First-principles data

Q: What does r²SCAN give for Dy3Tl5 (Cmcm, orthorhombic)?
A: The real part of the dielectric function at 633 nm is -6.2 and the imaginary part of the relative permittivity at 633 nm is 22.

Task: estimate the r2SCAN+rVV10 result for TlCl3 (C2/m, monoclinic).
Answer: 6s orbital population per Tl atom (occupied states) 1.0, mean energy of the filled thallium 6s states measured from the valence band edge -5.38 eV, 6p orbital population per Tl atom (occupied states) 1.3, 3p orbital population per Cl atom (occupied states) 5.3 and mean energy of the filled chlorine 3p states measured from the valence band edge -1.11 eV

Task: estimate the r²SCAN result for Sr4CaSi3 (I4/mcm, tetragonal).
Answer: bulk modulus 36 GPa

Task: estimate the r²SCAN result for Zr2ON2 (P1, triclinic).
Answer: conduction-band density-of-states effective mass 0.74 m_e, conduction band effective density of states N_c at 300 K 1.6e+19 cm⁻³, energy difference between the first and second conduction bands 0.62 eV, hole mass 1.7 m_e, m_dh* 3.1 m_e and valence-band effective DOS at 300 K 1.3e+20 cm⁻³

Task: estimate the r²SCAN result for Zr2Co3Ge (P63/mmc).
Answer: 4p orbital population per Ge atom (occupied states) 3.2 and mean energy of the filled germanium 4p states measured from the Fermi level -3.98 eV

Q: What does r2SCAN+rVV10 give for Ba8As4Br3Cl (R-3m)?
A: The energy above hull (E_hull) is 2 meV/atom, the cohesive energy per atom is 4.16 eV per atom and the D_calc is 4.62 g cm⁻³.

Task: estimate the r2SCAN+rVV10 shifted to the HSE06 gap result for TlHgSbS3 (P2_1/m, monoclinic).
Answer: n(589 nm) at 29° from the a axis 3.37, refractive index at 589 nm at 28° to the c axis 3.87 and n_b(589 nm) 4.57

Task: estimate the r²SCAN result for InAl2C (P6_3/mmc, hexagonal) (remark: metallic, and in good metals electrons carry most of the heat).
Answer: bulk-to-shear modulus ratio 1.73, v_l 6.14 km/s, shear-wave speed c_s 3.51 km/s, mean acoustic wave velocity 3.90 km/s, θ_D 473 K and theoretical minimum κ_L 1.2 W/(m·K)

Task: estimate the r2SCAN shifted to the HSE06 gap result for Cu2Mg3(PO4)3 (C2/c, monoclinic).
Answer: principal refractive index at 589 nm (axis nearly normal to the ab plane) 1.68, n_b(589 nm) 1.74 and n(589 nm) at 3° from the a axis 1.75

Q: What does r²SCAN give for TiTa2W2Mo4 (C2/m)?
A: The plasma energy ħω_p is 6.04 eV, the root-mean-square Fermi velocity is 6.74 ×10⁵ m/s, the ρ·λ is 9.46 ×10⁻¹⁶ Ω m², the minimum plasma energy ħω_p is 5.16 eV, the maximum Drude plasma frequency is 6.59 eV and the resistivity–mean free path product along the best axis is 8.10 ×10⁻¹⁶ Ω m².

Task: estimate the r²SCAN result for Zr4O (Cmce, orthorhombic).
Answer: atomic volume 19.2 Å³ per atom

Q: What does r2SCAN+U give for Ti4V(PO4)6 (R-3)?
A: The bulk modulus is 118 GPa.

Task: estimate the r2SCAN+U result for FeSc2VO6 (P1, triclinic).
Answer: second-order elastic constant C24 1.8 GPa, second-order elastic constant C25 4.0 GPa, second-order elastic constant C26 -5.8 GPa, second-order elastic constant C34 -6.7 GPa, second-order elastic constant C35 8.7 GPa and second-order elastic constant C36 -5.0 GPa

Task: estimate the r2SCAN+rVV10 result for Ba2AuS (Pmmn, orthorhombic).
Answer: density of states at the Fermi level 0.51 per eV per atom

Q: What does r²SCAN give for K3Sr3OsO8 (R-3m, rhombohedral)?
A: The magnetisation μ_0M is 0.043 T and the spin polarization of the density of states at the Fermi level is 100 %.

Task: estimate the r2SCAN+rVV10 result for Na4MgSi2Te6 (C2, monoclinic).
Answer: second-order elastic constant C44 14.0 GPa, second-order elastic constant C55 19.6 GPa, second-order elastic constant C66 16.1 GPa, second-order elastic constant C15 -2.8 GPa, second-order elastic constant C25 3.1 GPa and second-order elastic constant C35 -1.1 GPa